Compound & Symmetry & Theory & Calculated band-gap energy [eV] \\
\hline
Na2HgBr2Cl2 & Cmmm & LDA & 1.7 \\
Hg6SeTe5 & P-4m2 & HSE & 0.0 \\
cubic perovskite calcium ferrate(IV) & Pm-3m & MS-B86bl & 0.0 \\
LiHfPtAl & F-43m & HSE & 1.8 \\